First-principles data

derived from the RPA on the spins' coupling (on r2SCAN+U's orbitals) gives La2FeAlO6 (space group R-3) an energy gain of the best antiparallel spin arrangement over parallel alignment in the random phase approximation of 9 meV per magnetic atom.

derived from the RPA on the spins' coupling (on r2SCAN+U's orbitals) gives NaYVO4 (space group P-42_1m) an energy gain of the best antiparallel spin arrangement over parallel alignment in the random phase approximation of 45 meV per magnetic atom.

derived from the RPA on the spins' coupling (on r2SCAN+U's orbitals) predicts that NaBiTc2O6 (space group Pmn2_1) has an energy gain of the best antiparallel spin arrangement over parallel alignment in the random phase approximation of 222 meV per magnetic atom.

derived from the RPA on the spins' coupling (on r2SCAN+U's orbitals) predicts that NiCr2O4 (space group Imma) has an energy gain of the best antiparallel spin arrangement over parallel alignment in the random phase approximation of 49 meV per magnetic atom.

derived from the RPA on the spins' coupling (on r2SCAN+U's orbitals) gives LiV2OF7 (space group C2/m) an energy gain of the best antiparallel spin arrangement over parallel alignment in the random phase approximation of 59 meV per magnetic atom.

derived from the RPA on the spins' coupling (on r2SCAN+U's orbitals) gives Tc(NH3)2O(OH)2 (space group C2) an energy gain of the best antiparallel spin arrangement over parallel alignment in the random phase approximation of 482 meV per magnetic atom.

derived from the RPA on the spins' coupling (on r2SCAN+U's orbitals) gives Li2GaMoO4 (space group P2/c) an energy gain of the best antiparallel spin arrangement over parallel alignment in the random phase approximation of 902 meV per magnetic atom.